We ran r2SCAN meta-GGA on BiHfCa$_2$O$_6$ (#146) (under uniaxial strain of +1% in the [1$\bar{1}$00] direction) and found that its electronic DOS in a window of about ±0.2 eV centered on the Fermi energy is 0.365 states/eV per atom, its E$_{strained}$ − E$_{unstrained}$ is 0.707 meV per atom and its applied uniaxial stress (σ > 0 for tension) is 1.724 GPa.
We ran HISS on FeHfSi (#129) and found that its computed E$_g$ is 0.00 eV.
When Al$_2$AgCuS$_2$Te$_2$ (#1) (ordered, space group P1, 58% unlike pairs) is calculated with Hartree-Fock (remark: doubtful: it includes the strain energy of another functional's geometry), the energy difference ΔE with respect to the P1 arrangement having 67% dissimilar-atom pairs is 7.344 meV per atom.
We ran DFT (PBEsol) on ZnCu$_2$Ca$_2$O$_2$S$_2$ (#139) and found that its atomic volume is 14.1 Å3/atom.
We ran r2SCAN+rVV10 on TiSr$_3$GeO$_7$ (#107) and found that its computed lowest direct bandgap is 2.756 eV.
We ran MGGAC on ScCuSe$_2$ (#156) and found that its m$_h$* (harmonic average over directions) is 0.477 mₑ.
When In5GaAlN7 (R3m) (-0.5% uniaxial strain along [0001]) is calculated with r2SCAN meta-GGA, the atomic volume is 11.5 Å3/atom.
When Al$_2$Co$_2$Ir$_2$MnHf (#115) is calculated with PBEsol+DMFT, the largest persistent d-electron local moment in the paramagnet is 3.452 μB and the largest instantaneous d-electron local moment is 3.633 μB.